Computed values

splitting of surface-bound SiClCH2CHCH2 into surface-bound SiCH2CHCH2 and one chlorine adatom on the nickel/silicon-terminated (010) face of NiSi (b the shortest axis, c the longest) by harmonic transition-state theory on r2SCAN+rVV10//rev-vdW-DF2 (remark: the same calculation in rev-vdW-DF2 missed its lab check on barriers) → lg(k_fwd/s⁻¹) at 200 °C 9.3, lg(k_fwd/s⁻¹) at 300 °C 9.9, lg(k_fwd/s⁻¹) at 400 °C 10.3, log10 of the reverse rate coefficient in s⁻¹ per surface site at 300 °C, for unit coverages of the reacting species 9.7
Mo(CO)6(a) → Mo(CO)5(a) + CO(a) on oxygen-precovered molybdenum (321) at 10.8 O nm⁻², slab cell with a surface area of 1.67 nm² by harmonic transition-state theory on optB88-vdW//rev-vdW-DF2 (remark: the same calculation in rev-vdW-DF2 missed its lab check on clean surfaces' barriers; an adsorbed state may be short-lived; the layer rearranges into a higher form than its reference, and a lower one may exist; may be too fast, as any rise to the separated fragments isn't counted) → lg(k_fwd/s⁻¹) at 200 °C 3.1, lg(k_fwd/s⁻¹) at 300 °C 4.1, lg(k_fwd/s⁻¹) at 400 °C 4.8
CH3OH* → CH2OH* + H* step on ZrSi2(021) with Si termination and axes c < a < b by harmonic transition-state theory on r2SCAN+rVV10//rev-vdW-DF2 (remark: the same calculation in rev-vdW-DF2 missed its lab check on barriers) → lg(k_fwd/s⁻¹) at 200 °C -1.9, lg(k_fwd/s⁻¹) at 300 °C 0.5, lg(k_fwd/s⁻¹) at 400 °C 2.2, log10 of the reverse rate coefficient in s⁻¹ per surface site at 300 °C, for unit coverages of the reacting species -6.8, log₁₀ of the surface reaction probability per collision from the gas phase at 300 °C -9.1
reaction Rh(cod)(Cp)* → Rh(cyclo[CCHCHCHCH])(cod)* + H* on Rh(211) precovered with 1.1 (Cp) per nm², 1.78 nm² cell, cod: 1,5-cyclooctadiene by harmonic transition-state theory on rev-vdW-DF2 (remark: this method missed its lab check on clean surfaces' barriers; an adsorbate's ring lies on the surface, and has nearly left its metal; may be too fast, as any rise to the separated fragments isn't counted) → lg(k_fwd/s⁻¹) at 200 °C 9.3, lg(k_fwd/s⁻¹) at 300 °C 10.1, lg(k_fwd/s⁻¹) at 400 °C 10.6
reaction Me-amd* → CH3NC(CH3)NCH2* + H* on Ru(10-15) precovered with 17.7 Si per nm², 1.35 nm² cell, Me-amd: N,N'-dimethylacetamidinate by harmonic transition-state theory on r2SCAN+rVV10//rev-vdW-DF2 (remark: the same calculation in rev-vdW-DF2 missed its lab check on clean surfaces' barriers; the surface itself rearranges; the layer rearranges into a lower form than its reference; the layer is metastable; a lower path, on which other bonds change too, may exist) → lg(k_fwd/s⁻¹) at 200 °C -3.6, lg(k_fwd/s⁻¹) at 300 °C -0.7, lg(k_fwd/s⁻¹) at 400 °C 1.3
scission of chemisorbed Co(CO) into adsorbed Co and adsorbed CO on Si-terminated CoSi2(111) by harmonic transition-state theory on rev-vdW-DF2 (remark: this method missed its lab check on barriers; the barrier may be too low, as DFT didn't follow the whole path) → lg(k_fwd/s⁻¹) at 200 °C -4.2, lg(k_fwd/s⁻¹) at 300 °C -1.3, lg(k_fwd/s⁻¹) at 400 °C 0.8, log10 of the reverse rate coefficient in s⁻¹ per surface site at 300 °C, for unit coverages of the reacting species 3.4
the reaction SiCl4* → SiCl3* + Cl* on Ni-terminated δ-Ni2Si(100) (axes b < a < c) precovered with 22.9 Ni per nm², 1.05 nm² cell by harmonic transition-state theory on rev-vdW-DF2 (remark: this method missed its lab check on clean surfaces' barriers; the saddle is mainly another motion than the bond's breaking; may be too fast, as any rise to the separated fragments isn't counted; further bonds break past the saddle) → lg(k_fwd/s⁻¹) at 200 °C 11.6, lg(k_fwd/s⁻¹) at 300 °C 11.7, lg(k_fwd/s⁻¹) at 400 °C 11.8, log₁₀ of the surface reaction probability per collision from the gas phase at 300 °C 0.0
loss of one I atom from adsorbed CH3CH2I to the Ir(111) surface, leaving C2H5* and I*, at a CO precoverage of 7.8 per nm², in-plane cell area 1.03 nm² by harmonic transition-state theory on RPBE//rev-vdW-DF2 (remark: the layer rearranges into a higher form than its reference, and a lower one may exist; the barrier may be too high, as the path starts above the reactants' lowest state; further bonds break past the saddle; the reactant is unbound in this method, so this means little) → lg(k_fwd/s⁻¹) at 200 °C -1.5, lg(k_fwd/s⁻¹) at 300 °C 0.9, lg(k_fwd/s⁻¹) at 400 °C 2.6
reaction Al(C2H5)2(acac)* → Al(C2H5)2* + acac* on Al-terminated NiAl(100), acac: acetylacetonate by harmonic transition-state theory on r2SCAN+rVV10//rev-vdW-DF2 (remark: the same calculation in rev-vdW-DF2 missed its lab check on barriers; only an estimate, as no saddle converged) → lg(k_fwd/s⁻¹) at 200 °C 1.7, lg(k_fwd/s⁻¹) at 300 °C 3.9, lg(k_fwd/s⁻¹) at 400 °C 5.5, log10 of the reverse rate coefficient in s⁻¹ per surface site at 300 °C, for unit coverages of the reacting species 5.9, log₁₀ of the surface reaction probability per collision from the gas phase at 300 °C 0.0
reaction Si3H8* → SiH3SiH2* + SiH3* on Si-terminated tetragonal MoSi2(112) precovered with 3.6 (Cp) per nm², in-plane cell area 1.65 nm² by harmonic transition-state theory on rev-vdW-DF2 (remark: this method missed its lab check on clean surfaces' barriers; the barrier may be too high, as the path starts above the reactants' lowest state; the layer rearranges into a higher form than its reference, and a lower one may exist; the search may have missed a lower arrangement of the layer) → lg(k_fwd/s⁻¹) at 200 °C -6.0, lg(k_fwd/s⁻¹) at 300 °C -3.0, lg(k_fwd/s⁻¹) at 400 °C -0.9, log10 of the reactive uptake coefficient at 300 °C, excluding site blocking by the layer -16.7
step CH3NH* → CH3* + NH* on the θ phase of CuAl2, (101) facet, Al/Cu-terminated by harmonic transition-state theory on optB88-vdW//rev-vdW-DF2 (remark: the same calculation in rev-vdW-DF2 missed its lab check on barriers) → lg(k_fwd/s⁻¹) at 200 °C -5.9, lg(k_fwd/s⁻¹) at 300 °C -2.4, lg(k_fwd/s⁻¹) at 400 °C 0.1, log10 of the reverse rate coefficient in s⁻¹ per surface site at 300 °C, for unit coverages of the reacting species -7.9
dissociation of adsorbed Al(CH3)2Cl2 into adsorbed Al(CH3)Cl2 and CH3 on Al/Cu-terminated η2-CuAl(001) (axis setting b < c < a) by harmonic transition-state theory on rev-vdW-DF2 (remark: this method missed its lab check on barriers) → lg(k_fwd/s⁻¹) at 200 °C 7.2, lg(k_fwd/s⁻¹) at 300 °C 7.9, lg(k_fwd/s⁻¹) at 400 °C 8.4, log10 of the reverse rate coefficient in s⁻¹ per surface site at 300 °C, for unit coverages of the reacting species 3.4